Computed values

Ba3GeSn2O9 in P-3m1 by hybrid DFT (HSE06) -> computed energy gap 2.11 eV
SSeZn₂ in No. 115, under 3 GPa pressure by hybrid DFT (HSE06) -> computed energy gap 2.86 eV
Al₂As₂BP in No. 156, (0001) biaxial strain, ε = -0.5% by DFT (PBEsol) -> computed energy gap 0.32 eV
Ag₂Al₃CuS₆ in No. 5 by DFT (LDA) -> computed energy gap 1.22 eV
magnesium monoxide in No. 186, lattice parameters set to ZnO values by DFT (r2SCAN) -> computed energy gap 4.37 eV; vs experiment: unstrained MgO (Fm-3m): band gap = 7.7 eV (approximate)
F₆GaSb in No. 148, lattice parameters set to SbAlF₆ values by EV93 -> computed energy gap 4.21 eV
BiGeSeTe₂ in No. 5, (001) biaxial strain, ε = -0.5% by HSE06+D3(BJ) -> computed energy gap 0.42 eV
GaLiTiZn in No. 47, lattice parameters set to MgTiZnGa values by hybrid DFT (HSE06) -> computed energy gap 0.00 eV